{"formula": "orthorhombic PdS2", "case": "Pd–S exchange defect, charge: 0", "xc": "r2SCAN+rVV10", "ΔE for site exchange of a nearby atom pair [eV]": 2.99}